Calculated properties

InAl5P3Sb3 in P3m1
functional: PET-MAD-S 1.6 (machine-learned potential)
volume per atom: 25.6 Å3/atom

WMo₂ in Fd3̄m
functional: optB86b-vdW
formation energy: 0.40 eV/atom

CsNO₃ in R32
functional: vdW-DF-cx
orientationally averaged effective hole mass (harmonic average): 3.810 mₑ

MoRh₃Al₂ in P4/mmm
functional: PET-OMat-S (machine-learned potential)
formation energy: -0.75 eV/atom

FeCo₃Mn₄ in Im3̄m
functional: PET-OMat-S (machine-learned potential)
volume per atom: 11.4 Å3/atom

Ba₂Cu₃P in Pmm2
functional: PBEsol
mean density of states in a window of roughly ±0.2 eV centred on E_F: 0.413 states/eV per atom
G_VRH: 25.37 GPa
Hill Young's modulus E_H: 65.71 GPa
intraband plasma frequency ω_p (isotropic average): 3.351 eV
bulk resistivity × MFP, directional mean: 22.18 10⁻¹⁶ Ω m²
ν_H: 0.295

Y2Ge in R-3m
functional: mBEEF
volume per atom: 30.7 Å3/atom

wurtzite AlP in P6₃mc, -1.6% (0001) biaxial strain
functional: r2SCAN
relative change in the (0001) interplanar spacing: 0.772 %

BaFe2Si2N in I4/mmm
functional: PBEsol
polycrystalline transverse sound velocity: 2.552 km/s
θ_D^el: 345.5 K

Pt2Al in Cmc21
functional: MACE-MPA-0 (machine-learned potential)
volume per atom: 15.4 Å3/atom

MgZnSe₂ in R3̄m
functional: SG4
formation energy: -0.79 eV/atom

IrPd₂Al₄ in Cmmm
functional: rev-vdW-DF2
mean density of states in a window of roughly ±0.2 eV centred on E_F: 0.294 states/eV per atom

CuIn₂PSe₂ in I4̄m2
functional: WC
lowest zone-centre optic mode frequency (negative when imaginary): 44.53 cm-1

CeAg₂Cd in Fm3̄m
functional: PBEsol+SOC
mean density of states in a window of roughly ±0.2 eV centred on E_F: 2.331 states/eV per atom
max. atomic spin moment m_s: 0.532 μ_B
largest absolute orbital contribution to an atom's magnetic moment: 0.610 μ_B

TlVF₆ in R3̄m
functional: PET-MAD-S 1.6 (machine-learned potential)
bulk modulus B_0: 19 GPa

TlPF₆ in R3̄m
functional: LDA
lowest zone-centre optic mode frequency (negative when imaginary): -58.11 cm-1

SrLaPt2Sb2 in P-3m1
functional: HSE12s
remark: without LO-TO splitting
maximum zone-center phonon frequency (no LO-TO splitting): 193 cm-1

LaRhP in I4₁md
functional: r2SCAN
electrical resistivity at 300 K: 72.7 uOhm cm

KSbS₂ in P3̄m1
functional: PBEsol
remark: without LO-TO splitting
maximum zone-center phonon frequency (no LO-TO splitting): 254 cm-1

InGaAl₂N₄ in R3̄m, -1% uniaxial strain parallel to [0001]
functional: HSE06
calculated direct band gap: 3.841 eV

PtSSe in P3m1
functional: r2SCAN+D3(BJ)
cell parameter a: 3.638 angstrom
density ρ: 8.579 g/cc
mean nearest-neighbour distance: 2.446 angstrom
minimum first-shell distance around S: 2.409 angstrom
longest S bond length in the first coordination shell: 2.419 angstrom

Cs₂CdSeS in Ima2
functional: PBEsol
volume per atom: 35.6 Å3/atom

Lu₂Tl₂SSe₃ in P3m1
functional: ωB97X
calculated E_g: 5.33 eV

YSH in P6₃/mmc, +2% (112̄0) biaxial strain
functional: SCAN0
volume per atom: 15.5 Å3/atom

Mo₂TiTe₆ in C2/m, in the unit cell of Zr₂TiTe₆
functional: r2SCAN+rVV10
mean density of states in a window of roughly ±0.2 eV centred on E_F: 0.530 states/eV per atom

VCrPt₄ in Pmmm, +3% uniaxial strain parallel to [010]
functional: v2-sregTM
mean density of states in a window of roughly ±0.2 eV centred on E_F: 0.775 states/eV per atom
spin polarization near E_F: 18.80 %
max. atomic spin moment m_s: 2.281 μ_B

RbPbTlBr₆ in P312, (112̄0) plane strained biaxially by +1.5%, remaining dimensions unchanged
functional: evGW0@r2SCAN
calculated direct band gap: 3.984 eV

KBa2O6At in R-3
functional: HISS
electron effective mass m*: 0.74 mₑ

Au₂AgZn in Pm
functional: BEEF-vdW
formation energy: -0.08 eV/atom

HfRh₄Zn₂Ga in P4/mmm
functional: PET-MAD-S 1.6 (machine-learned potential)
remark: without LO-TO splitting
maximum zone-center phonon frequency (no LO-TO splitting): 234 cm-1

ZrTi₃B₂S₂ in P3m1
functional: r2SCAN-L
calculated E_g: 0.00 eV

CdI2-type SiS2 in P-3m1, +1.5% uniaxial strain along [11-20]
functional: PBEsol+D3
lowest zone-centre optic mode frequency (negative when imaginary): 234.1 cm-1